Simulation summary

NbNi₅ [F4̄3m] / PBEsol / lowest optical phonon at the zone centre (negative if imaginary) 97.48 cm⁻¹
Zr₂N₂Te [P6₃/mmc], biaxial ε_∥ = +2%, (0001) plane / HSE06 / volume 16.9 Å³/atom
V₂Ru [P3̄m1], same cell size and shape as Ta₂Ru / r²SCAN / resistivity times mean free path, ρλ (along c) 14.91 10⁻¹⁶ Ω m²
LiCdN [R3m] / PET-OMat-S (machine-learned potential) / elastic constant C44 11.67 GPa / Poisson's ratio (Hill average) 0.299 / longitudinal speed of sound in a polycrystal 3.284 km/s / transverse speed of sound in a polycrystal 1.758 km/s / elastic Debye temperature 236.1 K